r2SCAN predicts that an Al substitutional on Sn in SnGe$_2$ (No. 141) (substituted fraction x = 1/10) has a substitution energy of -0.02 eV.